Calculated properties

Task: estimate the the learned potential PET-OMATPES, at its own relaxed structure and not DFT's result for CuNiLiSi (space group F4̄3m).
Answer: equilibrium volume predicted by a machine-learned interatomic potential 10.88 Å3/atom, formation energy from a machine learning potential at its own optimized geometries -0.341 eV/atom and ML-potential decomposition energy (negative if stable, all structures relaxed with the same potential) 14 meV per atom

Q: What does r²SCAN+rVV10 give for AgCs₂PS₄ (space group Fddd)?
A: The E_f is -0.91 eV/atom.

Task: estimate the r2SCAN result for SrIrIn2 (space group Cmcm).
Answer: volume 24.3 Å3/atom

Task: estimate the PBE result for o-yttrium manganate.
Answer: net spin moment 0.00 μ_B/atom
Experimentally, YMnO3 (hexagonal, P63cm) has a saturation moment per atom of 0.04 μB (in a saturating field, average per Mn over oxygen-deficient strained film on Al2O3 with coexisting ferromagnetic and antiferromagnetic regions, SQUID magnetometry).

Q: What does r²SCAN+U give for CoFe8Ga3O16 (space group P1)?
A: The calculated density is 5.39 g/cm^3 and the energy relative to the most stable decomposition products is 19 meV per atom.

Task: estimate the r²SCAN+rVV10 result for Ge₂Te₃ (space group F222).
Answer: volume 33.9 Å3/atom

Task: estimate the r2SCAN result for Li4Cr5O10 (space group R-3m).
Answer: calculated density 4.29 g/cm^3, energy relative to the most stable decomposition products 42 meV per atom, energy of cohesion 5.10 eV/atom and density of states at the Fermi energy 0.24 per eV per atom

Q: What does PBE give for CsB₂F₇ (space group C2)?
A: The E_f is -2.94 eV/atom.

Q: What does r²SCAN+rVV10 give for Cs2AgInAs2 (space group Pmma)?
A: The calculated density is 5.21 g/cm^3, the energy relative to the most stable decomposition products is 78 meV per atom, the energy of cohesion is 2.70 eV/atom and the density of states at the Fermi energy is 0.06 per eV per atom.

Task: estimate the r2SCAN result for CsSr2NpO6 (space group R3m).
Answer: computed minimum direct energy gap 1.36 eV

Task: estimate the r²SCAN+U result for V₂KBr₆ (space group R3).
Answer: maximum atomic magnetic moment μ_max 2.57 μ_B, spontaneous magnetization 0.22 T and magnetic energy difference ΔE = E_other − E_FM (lowest-energy other order) 3.3 meV per magnetic atom

Q: What does r2SCAN give for LaCrOS2 (space group Pnma)?
A: The maximum atomic magnetic moment μ_max is 2.42 μ_B, the spontaneous magnetization is 0.40 T and the magnetic energy difference ΔE = E_other − E_FM (lowest-energy other order) is 1 meV per magnetic atom.

Task: estimate the r²SCAN+U result for FeK₂O₃ (space group Pbcn).
Answer: E_f -1.61 eV/atom

Q: What does r²SCAN+rVV10 give for Si₂B₃O₄S₃ (space group C2/m)?
A: The calculated density is 2.48 g/cm^3, the energy relative to the most stable decomposition products is 20 meV per atom and the energy of cohesion is 5.85 eV/atom.

Q: What does r2SCAN give for Pt2SeBr2 (space group C2/c)?
A: The calculated density is 8.21 g/cm^3, the energy relative to the most stable decomposition products is 4 meV per atom and the energy of cohesion is 3.67 eV/atom.

Q: What does r2SCAN give for Ga₄Ag₄Ba (space group I422)?
A: The E_f is -0.16 eV/atom.

Task: estimate the r2SCAN result for AlPtHf (space group P6₃/mmc).
Answer: maximum atomic magnetic moment μ_max 0.21 μ_B, spontaneous magnetization 0.08 T, magnitude of the spin polarization at the Fermi level 16 % and magnetic energy difference ΔE = E_other − E_FM (lowest-energy other order) 4.1 meV per magnetic atom

Q: What does r2SCAN give for In₂RhRu (space group Fm3̄m) (NM calculation)?
A: The rigidity modulus is 86 GPa and the elastic modulus (E) is 223 GPa.

Task: estimate the HSE06 result for Sn₃AgSbTe₅ (space group R3m).
Answer: computed minimum direct energy gap 0.23 eV

Task: estimate the PBEsol+U result for FeBa₂O₄ (space group Cmce).
Answer: ε_∞ 7.61, lowest optical phonon frequency ω_opt(Γ) 86 1/cm and top of the phonon spectrum at Γ with the LO–TO correction applied 578 1/cm

Task: estimate the r²SCAN+rVV10 result for Hg₃AsS₄Cl (space group P6₃mc).
Answer: volume 24.1 Å3/atom

Q: What does r2SCAN give for BeCaK₂F₆ (space group Fm3̄m)?
A: The calculated density is 3.12 g/cm^3, the energy relative to the most stable decomposition products is 153 meV per atom and the energy of cohesion is 4.73 eV/atom.

Task: estimate the r²SCAN+rVV10 result for rhenium(VI) fluoride (space group C2/c).
Answer: computed minimum direct energy gap 0.31 eV

Q: What does r²SCAN+rVV10 give for AlAg₂Li₄ (space group Cmmm)?
A: The E_f is -0.12 eV/atom.